Simulation summary

Mg3HgSSe3 (space group No. 6) by LMBJ → conduction-band effective mass 0.26 m₀
Au2Al2GeO6 (space group No. 12) by r²SCAN → conduction-band effective mass 0.58 m₀
gold cadmium mercury bromide (Au4CdHgBr8) (space group No. 38) by GGA-PBEsol (remark: doubtful: it relaxed to a cell whose proportions differ from the given one's by over 8%) → conduction-band effective mass 0.36 m₀
magnesium cadmium sulfide (Mg3Cd2S5) (space group No. 160) by rev-vdW-DF2 → conduction-band effective mass 0.18 m₀
cinnabar-type mercury selenide (space group No. 154), +3.6% [11-20]/[1-100] shear strain by TASK → conduction-band effective mass 0.45 m₀; vs expt.: unstrained HgSe (zinc blende, F-43m): electron mass = 0.03 m_e
platinum dioxide (space group No. 205) by MVS → conduction-band effective mass 0.58 m₀
sodium lithium tin chloride (NaLiSn4Cl10) (space group No. 97) by rev-vdW-DF2 → conduction-band effective mass 0.58 m₀
AlGaTeSSe (space group No. 7) by GGA-PBEsol → conduction-band effective mass 0.62 m₀
Al7As4Sb3 (space group No. 146), +1.6% uniaxial deformation along [0001] by LAK → conduction-band effective mass 0.35 m₀
C28H24N2O4S4 (space group No. 2), at 3 GPa by HSE06+D3(BJ) → conduction-band effective mass 1.43 m₀
zirconium palladium oxide (ZrPd2O6) (space group No. 162) by mBEEF → conduction-band effective mass 0.87 m₀
calcium magnesium arsenide (CaMg5As4) (space group No. 164), +2% (0001) biaxial strain by HSE06 → conduction-band effective mass 0.35 m₀
Li3AuI4 (space group Amm2) by rev-vdW-DF2 → conduction-band effective mass 0.24 m₀
RbTaCl6 (space group R-3m) by LMBJ (remark: doubtful) → conduction-band effective mass 4.38 m₀
Sc2AlBN4 (space group No. 6) by r²SCAN → conduction-band effective mass 1.42 m₀
Lu2ScAlO6 (space group C2/m), +1.5% uniaxial strain along [010] by HSE06 → conduction-band effective mass 0.53 m₀
CdSbO2F (space group P21/m), +2% uniaxial strain along [010], other dimensions held by r²SCAN+D3(BJ) → conduction-band effective mass 1.27 m₀
cesium gallium selenide (CsGaSe3) (space group No. 9), +4.5% [100]/[010] shear strain by GGA-PBEsol → conduction-band effective mass 0.75 m₀
cadmium manganese selenide (CdMnSe2) (space group No. 8), (001)-plane biaxial strain: +1.6%, cell clamped out of plane by LDA → conduction-band effective mass 0.11 m₀
RbCdCl2Br (space group No. 123) by GGA-PBEsol → conduction-band effective mass 0.21 m₀
barium strontium calcium sulfide (BaSr2CaS4) (space group No. 65) by HSE06 (remark: doubtful) → conduction-band effective mass 0.42 m₀
brownmillerite Sr2In2O5 (space group No. 46) by r²SCAN → conduction-band effective mass 0.32 m₀
strontium tin hafnium oxide (Sr3SnHf2O9) (space group No. 123), at 1.5 GPa by LDA → conduction-band effective mass 0.42 m₀
CH3Cl3Sn (space group No. 62), at 6 GPa by r²SCAN+D3(BJ) → conduction-band effective mass 0.71 m₀